First-principles data

F⁻ attack on a Si(OH)3-NHSi(CH3)3 cluster representing SiCN with Si–N bond rupture in aqueous medium, plus 3 explicit H2O, etchant conc. 1 M, proceeding associatively by PBE0-D3(BJ)/SMD//B3LYP-D4 (remark: this method missed its lab check; the change with temperature is unreliable; ωB97M-V's Si-N barriers are far below those from measured etch rates) => log10 of the Eyring rate per bond in s⁻¹ (80 °C, 1 mol/L of etchant) 1.0
R3m-phase InGaZnO4 doped on the In site at Al/(Al + In) = 25 at.% (3.1×10²¹ Al atoms/cm³), non-SOC calculation, crystal with distinct Ga and Zn layers, ordered array of charge-neutral dopants, undoped lattice constants from r2SCAN by r²SCAN (remark: not checked against measurements) => shift of the valence band edge on doping (aligned at the host's cores) 0.047 eV, spectral weight kept by the valence band edge 97 %, share of the valence band edge on Al 0.0 %, shift of the conduction band edge on doping (aligned at the host's cores) 0.087 eV, spectral weight kept by the conduction band edge 99 %, share of the conduction band edge on Al 2.7 %
shandite-type Ni3Sn2S2 [R-3m], r2SCAN structure by r2SCAN + spin-orbit coupling => ballistic conductance per area (across the (0001) plane) 0.296 ×10¹⁵ S/m², ballistic conductance per area (across the (10-10) plane) 0.427 ×10¹⁵ S/m², ballistic conductance per area (across the (11-20) plane) 0.423 ×10¹⁵ S/m², ballistic conductance per area (across the (10-11) plane) 0.411 ×10¹⁵ S/m²
single Mn adatom on the Ag(111) surface by transition-state theory on RPBE with r2SCAN+rVV10's prefactor (remark: the same calculation in r2SCAN+rVV10 missed its lab check on barriers; only a scale, as the barrier is under 3 kT) => rate per path of hopping in the easiest direction (25 °C) 3.2e+11 s⁻¹, rate per path of hopping in the easiest direction (100 °C) 4.4e+11 s⁻¹, rate per path of hopping in the easiest direction (250 °C) 6.4e+11 s⁻¹, rate per path of hopping in the easiest direction (400 °C) 7.8e+11 s⁻¹
gas-phase dissociative electron attachment e⁻ + YH(OEt)2 → Y(OEt)2 + H⁻ by PBE0-D3(BJ)//ωB97X-D3(BJ) (remark: not checked against measurements) => thermochemical threshold energy at 0 K 2.15 eV
methylated a-SiO2 (SiOCH model) with 2.8 Si-CH3 and 1.4 OH per nm², bis(2,4-dimethylpentadienyl)ruthenium adsorbed on a full inhibitor layer of bis(dimethylamino)dimethylsilane (bound by SiMe2(NMe2)2 + H* → SiC4H12N* + C2H7N; 0.7 per nm²), 1.45 nm² of surface per supercell by transition-state theory on r2SCAN+rVV10 (remark: not checked against measurements; one patch of a glass that a learned potential made; the slab may have a lower form; with estimated vibrations) => Arrhenius activation energy of molecular desorption (250 °C) 0.62 eV, log10 of the prefactor of molecular desorption in s⁻¹ (250 °C) 18.9, log10 of the rate constant of molecular desorption in s⁻¹ (150 °C) 11.6, log10 of the rate constant of molecular desorption in s⁻¹ (250 °C) 13.0
zircon-type HfSiO4, Hf vacancy (V_Hf), charge 0, atom: O with 1 O at 1.49 Å, 1 Si at 1.71 Å and 1 Hf at 2.35 Å, 2.3 Å from the defect by r²SCAN => Bader charge of O (ground state) -0.84 e, change in the Bader charge of O (from the perfect crystal) 0.64 e
gas-phase dissociative ionization e⁻ + NsBu2 → CH3CHNCH(CH3)CH2CH3 + C2H5⁺ + 2 e⁻, parent molecule: di-sec-butylaminyl radical by B2GP-PLYP-D3(BJ)//ωB97X-D3(BJ) (remark: not checked against measurements) => thermochemical threshold energy at 0 K 8.75 eV
fcc Cu Σ9 (221)[1-10] symmetrical tilt grain boundary with Ni impurity, replacing copper 0.5 Å from the grain-boundary plane, one solute atom for every 0.77 nm² by r²SCAN (remark: this method missed its lab check) => segregation energy from a substitutional site in bulk Cu (negative if bound) 0.10 eV
vapor-phase conversion of SiF4 and BH3 into SiHF3 and BH2F by exchange of ligands by CCSD(T)//ωB97X-D3(BJ) (remark: not checked against measurements) => reaction enthalpy at 298 K -0.2 kJ/mol
wurtzite AlN with Gd on 16.7% of the cation sites, (0001) film at -1% biaxial strain, one quasi-random Al40Gd8N48 cell by LDA (remark: not checked against measurements) => static permittivity perpendicular to c (at fixed strain) 9.68, static permittivity along c (at fixed strain) 11.59
gas-phase reaction HfCl4(NH3) → HfCl4 + NH3 by r2SCAN-D4//PBE0-D3(BJ) (remark: not checked against measurements) => bond dissociation enthalpy at 298 K 92.0 kJ/mol
GaN(0001), with three Cl for every four top Ga atoms, etch step *GaCl2 + *N + HF(g) + HF(g) → *GaCl2-F + *N-H + HF(g) (HF splitting its H-F bond over GaCl2 and N, with a second HF as the proton's relay), periodic surface cell, 1.05 nm² in area by ωB97M-V//r2SCAN+rVV10 (remark: not checked against measurements; a higher saddle may lie on the way; other bonds change too; the polar slab has an unscreened field; the saddle covers only a later part of the step) => activation barrier (from the adsorbed state) 1.89 eV, transition-state energy (relative to the separated reactants) 0.92 eV, overall barrier (largest rise from any state to a later one, desorption included) 1.89 eV
Mo atom dissolved interstitially in amorphous MoN, relaxed from the largest voids, site-averaged by r²SCAN (remark: not checked against measurements; a learned potential made the glass) => solution energy (against bulk Mo) 0.47 eV
the reaction Hf(NH2)I* → Hf(NH)I* + H* on Hf/N-terminated HfN(100) by harmonic transition-state theory on rev-vdW-DF2 (remark: this method missed its lab check on barriers; the program warned about an electronic state; the barrier may be too low, as DFT didn't follow the whole path) => log10 of the forward rate constant in s⁻¹ (200 °C) 6.2, log10 of the forward rate constant in s⁻¹ (300 °C) 7.3, log10 of the forward rate constant in s⁻¹ (400 °C) 8.2, log10 of the backward rate constant in s⁻¹ (300 °C, per site at unit coverages) 3.0
beta-Ga2O3 [C2/m], Co on Ga's site, charge -1, spin 3/2, on the Ga site with 6 O at a mean 2.00 Å, about Cs symmetry, nucleus: O with 2 Ga at 1.80 to 1.89 Å and 1 Co at 2.05 Å, 2.05 Å from the atom with the most spin, mean of 2 alike by DD-PBE0 on HSE06 geometries (remark: the sign means little, as η is near 1) => quadrupole coupling eQVzz/h of ¹⁷O -4.41 MHz
freestanding GeO2 thin film with (001) surfaces and 3 cation layers derived from the orthorhombic α-PbO2-type structure (Pbcn), indices based on a 4.3 × 5.3 × 4.8 Å unit cell, bare surfaces by r2SCAN+rVV10 (remark: not checked against measurements; it may have no barrier to the lower form; only metastable) => mean bond length in cation layer 1 (counted from the surface, mean of both faces) 1.792 Å, mean bond length in cation layer 2 (counted from the surface, mean of both faces) 1.875 Å
gas-phase reaction SeMe(NMe2) → SeMe + NMe2 by ωB97M-V//PBE0-D3(BJ) (remark: not checked against measurements) => bond dissociation enthalpy at 298 K 196.4 kJ/mol, Gibbs energy of reaction at 298 K and 1 bar 144 kJ/mol, Gibbs energy of reaction at 500 K and 1 bar 108 kJ/mol, Gibbs energy of reaction at 700 K and 1 bar 73 kJ/mol
Ta(C2H5)Cl4 adsorbed on Al-terminated Al3Ta(110) by r2SCAN+rVV10//rev-vdW-DF2 (remark: the same calculation in rev-vdW-DF2 missed its lab check) => formation energy (against Ta(s), CH4(g), HCl(g) and H2(g)) -4.01 eV
amorphous In-Zn-O with In:Zn = 1:3, O atom (bonded to 1 In and 4 Zn; 3.04 Å from the defect) at an O vacancy (charge +2; the missing O was bonded to 1 In and 3 Zn; nearest metals Zn at 2.0 Å, Zn at 2.3 Å, In at 2.6 Å, Zn at 2.7 Å and Zn at 3.3 Å) by r²SCAN (remark: not checked against measurements; a learned potential made the glass; without the cell's charged background, about 0.2 eV higher per unit of positive charge; with the core hole its sign may differ) => initial-state O 1s binding-energy shift (relative to its element's mean in the defect-free film) 0.36 eV, initial-state O 1s binding-energy shift (relative to the same atom without the defect) 0.02 eV
amorphous InGaZnO4 cooled from the melt at 3 K/ps, O atom (bonded to 1 Ga and 3 Zn; to 1 In, 1 Ga and 2 Zn without the defect; 2.13 Å from the defect) at interstitial H (charge -1; as a hydroxyl; nearest metals Zn at 2.3 Å, Zn at 2.5 Å, In at 2.6 Å, In at 2.6 Å and Ga at 3.0 Å) by HSE06 on r2SCAN geometries (remark: such values missed their lab check; a learned potential made the glass; it may ionize in a larger cell; metals trap two of the electrons, and in HSE06 such forms are almost never as stable as charge +1) => quadrupole coupling C_Q of ¹⁷O 1.61 MHz
amorphous In-Ga-Zn oxide (In:Ga:Zn = 10:1:1), In atom (bonded to 6 O; 3.74 Å from the defect) at interstitial H (charge -1; as H on metal; nearest metals In at 1.9 Å, In at 2.3 Å, In at 2.9 Å, Ga at 3.1 Å and Ga at 3.4 Å) by LAK on r2SCAN geometries (remark: such values missed their lab check, which had only other elements; a learned potential made the glass; usually not the lowest form at this charge) => quadrupole coupling C_Q of ¹¹⁵In 198 MHz
c-BN, N interstitial (N_i), charge -1, atom: N with 1 N at 1.31 Å and 2 B at 1.39 Å, part of the defect by PBEsol ΔSCF on r2SCAN geometries (remark: such values missed their lab check) => core-level N 1s binding-energy shift (relative to the perfect crystal) -3.02 eV
nitrogen substituting for oxygen in amorphous indium gallium zinc oxide (In:Ga:Zn = 5:1:3), oxygen position formerly bound to zinc (1.99 Å) and indium (2.05, 2.09 Å), electron chemical potential at the CBM, atomic references ½N2 and ½O2 by HSE06 (remark: a learned potential made the glass; not checked against measurements, and a related check on crystals missed; one site in one model) => formation energy (charge +1) 5.68 eV, formation energy (charge -1) 4.65 eV